Computed values

Formula & Space group & System & Method & E_strain [meV per atom] & Mean in-plane stress σ∥ (positive = tensile) [GPa] \\
\hline
BaSb2O6 (barium metaantimonate) & P4/mmm, No. 123 & -2% (001) biaxial strain & DFT-HSE06 & 13.39 & -8.003 \\